Calculated properties

Q: What does rev-vdW-DF2 give for a sheet of NbAsSe5 in P21/m (1 layer)?
A: The work function is 4.9 eV.

Q: What does DFT-HSE06 give for a (11-20)-cut slab of NiCoIn2Sb2 (t_film ≈ 9 Å, surface ∥ parent {110}_cubic, outermost Co → Cu) (remark: doubtful)?
A: The work function is 4.4 eV.

Q: What does SG4 give for the (10-10) surface of CaMgIn in P-62m (13.8 Å film)?
A: The work function is 3.0 eV.

Task: estimate the DFT-r2SCAN result for a (110)-oriented surface of Al2GaFe3 in No. 123 (8.1-Å-thick slab) (remark: doubtful).
Answer: work function 4.7 eV

Q: What does DFT-r2SCAN give for a (100)-oriented surface of AlNiRuNb in No. 119 (6.0-Å-thick slab)?
A: The work function is 4.3 eV.

Q: What does DFT-HSE06 give for a (110)-oriented surface of MnHf4 in No. 87 (10.9-Å-thick slab)?
A: The work function is 3.8 eV.

Task: estimate the DFT-HSE06 result for a (10-10)-cut slab of PdCo (t_film ≈ 9 Å, surface ∥ parent {211}_cubic, outermost Pd → Cu).
Answer: work function 4.4 eV

Task: estimate the DFT (LDA) result for an ultrathin sheet of InSbTe2 in No. 11 (2 ML).
Answer: work function 4.3 eV

Q: What does optB86b-vdW give for a (100)-oriented surface of RuSrSb2 in No. 129 (10.9-Å-thick slab)?
A: The work function is 4.1 eV.

Task: estimate the HISS+SOC result for a (100)-oriented surface of ordered PbS0.6Se0.2Te0.2 in No. 44 (6.4-Å-thick slab) (remark: doubtful).
Answer: work function 4.7 eV

Task: estimate the DFT-HSE06 result for a (10-10)-oriented surface of Co5Fe in No. 189 (14.8-Å-thick slab) (remark: doubtful: the cells may be in different spin or electronic states, so their differences needn't come from the stated change).
Answer: work function 4.4 eV

Task: estimate the DFT-HSE06 result for a (001)-cut slab of Ni3Nb (around 14 angstroms thick, outermost niobium swapped out for antimony).
Answer: work function 4.6 eV

Task: estimate the DFT-HSE06 result for a (110) film of TiRuIrAl (about 11 Å thick, with In for the outermost Al) (remark: doubtful: this k-mesh is coarse for a metal).
Answer: work function 4.4 eV

Q: What does DFT-PBEsol give for a (10-10)-oriented surface of PdZr6Te2 in No. 189 (6.7-Å-thick slab)?
A: The work function is 3.7 eV.

Q: What does DFT-HSE06 give for the (010) surface of V4NiGa in Cmmm (18.6 Å film)?
A: The work function is 5.0 eV.

Task: estimate the DFT-r2SCAN result for a (001)-oriented surface of AuPt5Ca6 in No. 71 (22.0-Å-thick slab).
Answer: work function 2.9 eV

Task: estimate the DFT-PBEsol result for a (001) film of Sc6Ag5Sn (about 7 Å thick ({110} on the underlying cubic axes), with Mg for the outermost Ag).
Answer: work function 4.1 eV

Task: estimate the DFT-PBEsol result for a (110) film of Rh5Ni (about 8 Å thick ({100} on the underlying cubic axes), with Pt for the outermost Ni).
Answer: work function 5.3 eV

Q: What does GAM give for a (101)-oriented surface of Ir4Sc2Mg2B in No. 139 (14.0-Å-thick slab)?
A: The work function is 3.9 eV.

Q: What does DFT-HSE06 give for a (110)-oriented surface of Bi4CuAu5 in No. 79 (18.2-Å-thick slab)?
A: The work function is 4.3 eV.

Q: What does HSE12s give for a (100)-oriented surface of SnNi6Te2 in No. 107 (3.7-Å-thick slab)?
A: The work function is 4.5 eV.

Q: What does DFT-PBEsol give for a (001)-cut slab of Cu4NiPt4 (with a thickness of about 7 Å, orientation given in the ordered crystal's own axes)?
A: The work function is 5.2 eV.

Q: What does DFT-r2SCAN give for a (10-10)-oriented surface of Nb5Ta4 in No. 164 (4.0-Å-thick slab)?
A: The work function is 3.9 eV.

Q: What does r2SCAN+SOC give for the (11-20) surface of NbWSi2C4 in P3m1 (7.8 Å film)?
A: The work function is 4.2 eV.

Q: What does DFT-PBEsol give for a (100)-oriented surface of PtRh in No. 129 (10.9-Å-thick slab)?
A: The work function is 5.0 eV.

Task: estimate the rev-vdW-DF2 result for the (110) surface of InAu2Sb in P4/mmm (8.4 Å film) (remark: doubtful).
Answer: work function 4.5 eV

Task: estimate the DFT-PBEsol result for the (11-20) surface of Mo2GaB in P63/mmc (7.7 Å film).
Answer: work function 4.2 eV

Task: estimate the DFT-r2SCAN result for the (010) surface of Zn2SnAs3 in Cc (6.1 Å film).
Answer: work function 5.6 eV

Task: estimate the DFT-PBEsol result for a (311)-oriented surface of L12 AlPt3 (4.7-Å-thick slab).
Answer: work function 5.3 eV

Task: estimate the AM05 result for a (100)-oriented surface of CuAgCaSi2 in No. 119 (4.1-Å-thick slab).
Answer: work function 3.4 eV

Q: What does DFT-r2SCAN give for the (010) surface of Mn6Co5Ga in Cmmm (12.0 Å film)?
A: The work function is 4.3 eV.

Q: What does mBEEF give for a (110)-oriented surface of CsCl-type TlLa (13.9-Å-thick slab)?
A: The work function is 3.2 eV.